Simulation summary

At the r2SCAN level, an In atom (bonded to 6 O at 2.07 to 2.34 Å) in amorphous In-Zn oxide (In:Zn = 2:1) (defect-free, quenched sample 1) (remark: such values missed their lab check, which had only other elements; a learned potential made the glass; the sign means little, as η is near 1) shows a QCC C_Q for In-115 of -240 MHz and an asymmetry parameter η of the electric field gradient tensor of 0.90.

According to HSE06 on r2SCAN geometries, an In atom (bonded to 6 O at 2.09 to 2.24 Å) in amorphous In-Ga-Zn oxide (In:Ga:Zn = 1:2:1) (defect-free, quenched sample 1) (remark: such values missed their lab check, which had only other elements; a learned potential made the glass) has a QCC C_Q for In-115 of 66 MHz.

According to r2SCAN, an In atom (bonded to 5 O; to 6 O without the defect; 2.33 Å from the defect) at an O vacancy holding one H (charge +1; as H on metal; the missing O was bonded to 4 In; nearest metals In at 2.1 Å, In at 2.2 Å, In at 2.3 Å, In at 2.6 Å and In at 3.5 Å) in amorphous In-Ga-Zn-O (In:Ga:Zn = 10:1:1) (remark: such values missed their lab check, which had only other elements; a learned potential made the glass) has a QCC C_Q for In-115 of -193 MHz and an asymmetry parameter η of the electric field gradient tensor of 0.68.

According to r2SCAN, an In atom (bonded to 5 O and 1 H; to 6 O without the defect; 1.92 Å from the defect) at an O vacancy holding one H (charge +1; as H on metal; the missing O was bonded to 3 In and 1 Zn; nearest metals Zn at 2.0 Å, In at 2.0 Å, In at 2.7 Å, In at 3.1 Å and Ga at 3.3 Å) in amorphous InGaZnO$_{4}$ quenched at 3 K/ps (remark: such values missed their lab check, which had only other elements; a learned potential made the glass) has a QCC C_Q for In-115 of -188 MHz and an asymmetry parameter η of the electric field gradient tensor of 0.44.

At the HSE06 on r2SCAN geometries level, an In atom (bonded to 6 O at 2.10 to 2.34 Å) in amorphous In-Ga-Zn-O (In:Ga:Zn = 3:1:1) (defect-free, melt-quenched sample 4) (remark: such values missed their lab check, which had only other elements; a learned potential made the glass) shows a QCC C_Q for In-115 of -207 MHz.

According to HSE06 on r2SCAN geometries, an In atom (bonded to 6 O; 3.72 Å from the defect) at interstitial H (charge -1; as H on metal; nearest metals In at 1.9 Å, In at 1.9 Å, Zn at 2.8 Å, Zn at 2.9 Å and In at 3.1 Å) in amorphous indium-zinc oxide (5:1 In:Zn) (remark: such values missed their lab check, which had only other elements; a learned potential made the glass; usually not the lowest form at this charge; includes a lasting rearrangement of the glass) has a QCC C_Q for In-115 of 203 MHz.

According to HSE06 on r2SCAN geometries, an In atom (bonded to 5 O; 3.40 Å from the defect) at an O vacancy holding one H (charge +1; as H on metal; the missing O was bonded to 2 In, 1 Ga and 1 Zn; nearest metals Zn at 1.8 Å, In at 2.0 Å, In at 2.1 Å, Ga at 2.8 Å and Ga at 3.5 Å) in amorphous In-Ga-Zn oxide (In:Ga:Zn = 3:1:2) (remark: such values missed their lab check, which had only other elements; a learned potential made the glass) has a QCC C_Q for In-115 of -284 MHz.

At the r2SCAN with semicore states level, an In atom (bonded to 6 O at 2.15 to 2.47 Å) in amorphous indium-gallium oxide (3:1 In:Ga) (defect-free, melt-quenched sample 1) (remark: such values missed their lab check, which had only other elements; a learned potential made the glass) shows a QCC C_Q for In-115 of 231 MHz.

At the HSE06 on r2SCAN geometries level, an In atom (bonded to 5 O; to 6 O without the defect; 3.17 Å from the defect) at interstitial H (charge -1; as a hydroxyl; nearest metals Ga at 2.6 Å, In at 2.7 Å, In at 2.8 Å, In at 2.9 Å and Zn at 2.9 Å) in amorphous In-Ga-Zn-O (In:Ga:Zn = 1:4:1) (remark: such values missed their lab check, which had only other elements; a learned potential made the glass; metals trap two of the electrons, and in HSE06 such forms are almost never as stable as charge +1; includes a lasting rearrangement of the glass) shows a QCC C_Q for In-115 of -157 MHz.

At the LAK on r2SCAN geometries level, an In atom (with a share of the trapped electrons; neighbours O at 2.16, 2.27, 2.35 and 2.45 Å; nearest metal In at 2.91 Å; 2.9 Å from the defect) at interstitial H (charge -1; as a hydroxyl; nearest metals Zn at 2.4 Å, Ga at 2.9 Å, In at 2.9 Å, In at 2.9 Å and In at 3.0 Å) in amorphous In-Ga-Zn-O (In:Ga:Zn = 2:1:1) (remark: such values missed their lab check, which had only other elements; a learned potential made the glass; it may ionize in a larger cell; metals trap two of the electrons, and in HSE06 such forms are almost never as stable as charge +1) shows a QCC C_Q for In-115 of -307 MHz and an asymmetry parameter η of the electric field gradient tensor of 0.33.

According to HSE06 on r2SCAN geometries, an In atom (bonded to 5 O; to 4 O without the defect; 2.55 Å from the defect) at interstitial H (charge -1; as a hydroxyl; nearest metals Zn at 2.4 Å, In at 2.6 Å, Zn at 2.6 Å, In at 2.7 Å and Zn at 2.9 Å) in amorphous In-Ga-Zn-O (In:Ga:Zn = 5:1:3) (remark: such values missed their lab check, which had only other elements; a learned potential made the glass; it may ionize in a larger cell; metals trap two of the electrons, and in HSE06 such forms are almost never as stable as charge +1; includes a lasting rearrangement of the glass) has a QCC C_Q for In-115 of 288 MHz.

At the LAK on r2SCAN geometries level, an In atom (bonded to 6 O; 3.89 Å from the defect) at an O vacancy (charge 0; the missing O was bonded to 2 In and 2 Zn; nearest metals Zn at 1.6 Å, In at 2.0 Å, Zn at 2.2 Å, In at 2.6 Å and Zn at 2.7 Å) in amorphous indium-zinc oxide (1:3 In:Zn) (remark: such values missed their lab check, which had only other elements; a learned potential made the glass; it may ionize in a larger cell) shows a QCC C_Q for In-115 of 101 MHz.